crystal & symmetry & case & functional & mean density of states in a window of roughly ±0.2 eV centred on E$_F$ [states/eV per atom] & mean magnitude of the group velocity on the Fermi surface [10⁵ m/s] \\
\hline
CuPt$_3$ & P-6m2 & on the lattice of Co3Cu & DFT-PBE & 0.703 & 6.178 \\